DFT results

compound  case  functional  remark  result
a-SiO2 with OH coverage of 4.1 nm⁻²  C atom (in C2H5Ga; bonded to 2 H, C and Ga) of the adsorbed product of the step O-H* + O-GaEt2* → (O)2GaEt* + C2H6 (earlier: GaEt3 binds at O-H and loses Et as C2H6), coverage = 0.69/nm2  HSE06 ΔSCF on r2SCAN+rVV10 geometries  its lab check passed, but had no case like this; one small patch, and a learned potential made the glass; the surface is metastable, as it has a lower form; the product may have lower forms  core-level C 1s binding energy (from the vacuum level of the adsorbate-free surface, calibrated to one measured line) 290.54 eV
AlN(10-10), with one NH2 on each top Al and one H on each top N  C atom (in C2H7AlN; bonded to 2 H, C and Al) of the adsorbed product of the step N-AlEt2* + NH3 → N-AlEt(NH2)* + C2H6 (earlier: AlEt3 monomer binds at N-H and loses Et as C2H6), coverage 1.08 per nm²  PBEsol ΔSCF on r2SCAN+rVV10 geometries  its lab check passed, but had no case like this; the product may have lower forms  core-level C 1s binding energy (from the vacuum level of the adsorbate-free surface, calibrated to one measured line) 287.92 eV
bare Si(100) in the p(2×2) buckled-dimer reconstruction  C atom (bonded to 3 H and Ga; one of 3 alike) of intact adsorbed GaMe3, coverage = 0.85/nm2  HSE06 ΔSCF on r2SCAN+rVV10 geometries  its lab check passed, but had no case like this; at best metastable, as a reacted form is lower  core-level C 1s binding energy (from the vacuum level of the adsorbate-free surface, calibrated to one measured line) 287.30 eV
hydroxylated monoclinic HfO2(-111), with 2.3 terminal OH and 2.3 bridging OH per nm²  C atom (in C12H15HfO; bonded to H, 2 C and Hf; one of 8 alike) of the adsorbed product of the step O-Hf(MeCp)2(OMe)* + H2O → O-Hf(MeCp)2(OH)* + MeOH (earlier: Hf(MeCp)2Me(OMe) binds at O-H and loses Me as CH4), coverage 0.76 per nm²  HSE06 ΔSCF on r2SCAN+rVV10 geometries  its lab check passed, but had no case like this; the product may have lower forms  core-level C 1s binding energy (from the vacuum level of the adsorbate-free surface, calibrated to one measured line) 289.81 eV
0.25 ML O(hcp)/Ru(0001)-(2×2)  C atom (bonded to 3 H and N; C-N 1.46 Å; one of 4 alike) of intact adsorbed HfCp(NMe2)3, coverage = 0.99/nm2  RPBE ΔSCF on r2SCAN+rVV10 geometries  its lab check passed, but had no case like this  core-level C 1s binding energy (from the Fermi level, calibrated to one measured line) 285.27 eV
clean (110) surface of molybdenum  C atom (bonded to H and 2 C, and to 3 Mo of the surface; one of 2 alike) of intact adsorbed RuCp2, coverage = 0.89/nm2  RPBE ΔSCF on r2SCAN+rVV10 geometries  its lab check passed, but had no case like this; partly dissociated, with a bond stretched by over 18%  core-level C 1s binding energy (from the Fermi level, calibrated to one measured line) 284.63 eV
pristine RuAl(110)  C atom (in C10H9Co2O4; bonded to 2 C and 2 Co) of reacted dicobalt hexacarbonyl tert-butylacetylene (split into C10H9Co2O4 (on Al and Ru), 2 × CO (on Ru) and H (on Ru)), coverage = 1.00/nm2  RPBE ΔSCF on r2SCAN+rVV10 geometries  its lab check passed, but had no case like this; other products may be lower  core-level C 1s binding energy (from the Fermi level, calibrated to one measured line) 283.49 eV
amorphous Si3N4 with 4.3 NH2 and 4.3 NH per nm²  C atom (in C6H10; bonded to 2 C, and to Si of the surface) of reacted 3-hexyne (inserted into a surface Si-N bond), coverage 0.86 per nm²  r2SCAN ΔSCF on r2SCAN+rVV10 geometries  its lab check passed, but had no case like this; one small patch, and a learned potential made the glass; the surface is metastable, as it has a lower form; other products may be lower  core-level C 1s binding energy (from the vacuum level of the adsorbate-free surface, calibrated to one measured line) 286.96 eV